DFT results

Compound & Case & Theory & Remark & Reaction energy at infinite separation of the adsorbed species [eV] \\
\hline
reaction Ru(cymene)(tmm)* → Ru(cymene)* + tmm* on Ru(0001) & cymene: p-cymene, tmm: trimethylenemethane & optB88-vdW//rev-vdW-DF2 & this method puts whole depositions too far uphill & -3.09 \\
surface step MoO$_{2}$(CH$_{3}$)Cl* + H* → MoO$_{2}$Cl* + CH$_{4}$* on the (110) face of molybdenum & - & optB88-vdW//rev-vdW-DF2 & this method puts whole depositions too far uphill & 0.27 \\